Computed values

formula  space group  method  remark  formation enthalpy [eV/atom]
Pb2BiTaO6  P4/mmm  vdW-DF2  doubtful: it includes the strain energy of another functional's geometry  -1.79
O6SbY3  R3, no. 146  GGA-PBEsol  -  -3.03
BGaN2  P3m1, no. 156  LDA  -  -0.68
BeSe2Zn  P3m1, no. 156  GGA-PBE  -  -0.70